MoV5O12 (I4_1md)
functional: r2SCAN+U
formation energy: -2.38 eV/atom

Sn2O4Se (C2/m)
functional: r2SCAN+rVV10
formation energy: -1.12 eV/atom

BBi (boron bismuthide) (P2_1/m)
functional: r2SCAN+rVV10
formation energy: 0.09 eV/atom

Fe12Co2P7 (P-6)
functional: r2SCAN
formation energy: -0.34 eV/atom

Ni2CoP (I-4)
functional: r2SCAN+rVV10
formation energy: -0.35 eV/atom

CBi2 (P-3m1)
functional: HSE06+D3
formation energy: 0.05 eV/atom

MgB12H9 (P-3m1)
functional: r2SCAN
formation energy: -0.27 eV/atom

WSi3 (Pbcm)
functional: r2SCAN
formation energy: -0.09 eV/atom

TaCrN2 (R3m)
functional: r2SCAN
formation energy: -1.06 eV/atom

Cr2InSi (P4/nmm)
functional: r2SCAN
formation energy: 0.08 eV/atom

Pt8Fe2MnCrMo4 (P4/mmm)
functional: r2SCAN
formation energy: -0.39 eV/atom

MoBiS3 (P2_1)
functional: r2SCAN+rVV10
formation energy: -0.66 eV/atom

HgCuO2 (Imma)
functional: r2SCAN+rVV10
formation energy: -0.59 eV/atom

Ba2GaF7 (C2/c), no spin
functional: r2SCAN+U
formation energy: -3.71 eV/atom

W2ScN5 (P2_1/c)
functional: r2SCAN
formation energy: -0.85 eV/atom

Cu3RuMnAs (P2_1/m)
functional: r2SCAN
formation energy: -0.14 eV/atom